DFT-r2SCAN predicts that V7ZrC4S4 [#36] (distant pair) has a shortest Zr···Zr pair distance d_min of 5.719 Å.
SevenNet-l3i5 (machine-learned potential) gives the (001) surface of GdRuO4 [P21/c] (3.6 Å film) (remark: not the ground state) a surface energy σ of 0.75 J/m2.